First-principles data

Compound	System	Functional	Remark	Bader atomic charge q(F) in the core-hole final state, hole charge counted [e]	Adsorbate Bader electron gain in the core-hole state (overstates charge transfer)
bare Si(100), with buckled dimers (p(2×2))	F atom (bonded to Ta; F-Ta 1.83 Å) of intact adsorbed TaF5, coverage 0.85 per nm²	r2SCAN on r2SCAN+rVV10 geometries	partly dissociated, with a bond stretched by over 18%; less sure, as electrons probably drifted into a level that the hole pulls down	0.07	0.44